crystal; space group; method; resistivity times mean free path along worst axis [×10⁻¹⁶ Ω m²]
LaTiTaGe2; I-4m2; r2SCAN; 22.2